At the DD-r2SCANH level, trigonal Mg2H2O3 (P-3m1) shows a calculated bandgap of 8.10 eV.

At the r²SCAN level, hexagonal La2O3 (P-3m1) (-0.75% uniaxial strain along [1-100]) shows a calculated bandgap of 4.23 eV. Measurements on unstrained La2O3 (P-3m1) find a band gap of 6.0 eV (indirect, approximate).

At the HSE level, monoclinic Cd3In3P3Se2S (Cm) (at 1.5 gigapascals) shows a calculated bandgap of 1.53 eV.

According to mBEEF, tetragonal Mg3Ti4Al (P4/mmm) has a calculated bandgap of 0.00 eV.

At the GGA-PBEsol level, ZnSnSb2 (P-4m2) shows a calculated bandgap of 0.00 eV. Experiment gives ZnSnSb2 (phase not stated) a band gap of 0.4 eV (298 K).

According to DD-r2SCANH, triclinic BiAsTa2O8 (P-1) has a calculated bandgap of 4.65 eV.

At the HSE level, cubic MgHfCu4 (F-43m) shows a calculated bandgap of 0.00 eV.

According to HSE, tetragonal CuZr2As3 (P-4m2) has a calculated bandgap of 0.00 eV.